[HISS] β-silicon nitride, vacancy-Ge pair (Vac_N–Ge_Si), N site, CN = 3 (Si), d_avg = 1.73 Å, M = 0 μB (q = +1), 1 μB (q = 0), metastable at q = +1: mass-weighted structural difference ΔQ = (Σ mi ΔR_i²)^½ between charge states +1 and 0 = 2.63 amu^½ Å, maximum displacement of any atom between the q = +1 and q = 0 geometries = 0.37 angstrom
[hybrid DFT (HSE06)] monoclinic HfO2 (P21/c), interstitial N, net spin 0 μB at charge +1 and 1 μB at charge 0, in a metastable form at charge 0 (remark: depends on the cell's size): mass-weighted structural difference ΔQ = (Σ mi ΔR_i²)^½ between charge states +1 and 0 = 2.14 amu^½ Å, maximum displacement of any atom between the q = +1 and q = 0 geometries = 0.19 angstrom
[DD-r2SCAN] low quartz (silica), substitutional Os on the Si site (Os_Si), total magnetic moment 3 μB for q = -1 and 2 μB for q = -2, metastable configuration at q = -2: mass-weighted structural difference ΔQ = (Σ mi ΔR_i²)^½ between charge states -1 and -2 = 2.08 amu^½ Å, maximum displacement of any atom between the q = -1 and q = -2 geometries = 0.18 angstrom
[HISS] diamond cubic silicon, W substitutional (W_Si), net spin moment: 2 μB for charge 0, 1 μB for charge -1: mass-weighted structural difference ΔQ = (Σ mi ΔR_i²)^½ between charge states 0 and -1 = 0.60 amu^½ Å, maximum displacement of any atom between the q = 0 and q = -1 geometries = 0.04 angstrom